Computed values

| crystal | system | method | remark | p-orbital spin population in the atom's PAW sphere [electrons] |
|---|---|---|---|---|
| ferroelectric orthorhombic HfO2 | H in an interstitial position complexed with a F-on-O substitution, charge -1, spin 1/2, on the O site with 3 Hf at a mean 2.10 Å, about C1 symmetry, nucleus: O with 3 Hf at 2.07 to 2.15 Å, 2.07 Å from the atom with the most spin | hybrid DFT (HSE06) | this charge is never the stable one; the electron may be partly the host's own | 0.021 |